| Crystal | Functional | Remark | Interfacial separation [Å] |
|---|---|---|---|
| KBr (110) covered by Ga (010) | r2SCAN+rVV10 | - | 2.50 |
| α-cristobalite-structured SiO2 (001) covered by Cd (0001) | r2SCAN+rVV10 | - | 1.63 |
| baddeleyite-structured ZrO2 (−111) covered by Ga (010) | r2SCAN+rVV10 | - | 1.79 |
| BaO-terminated BaZrO3 (001) covered by Re (0001) | r2SCAN+rVV10 | the interface didn't stay intact | 2.50 |
| BaO (001) covered by Ni (111) | r2SCAN+rVV10 | - | 2.48 |
| ZnO (11−20) covered by Cd (0001) | r2SCAN+rVV10 | - | 2.20 |
| Ag(111) on HfO2(−111) (baddeleyite structure) | r2SCAN+rVV10 | - | 2.06 |
| PbO (001) covered by CuAu (101) | r2SCAN+rVV10 | - | 2.71 |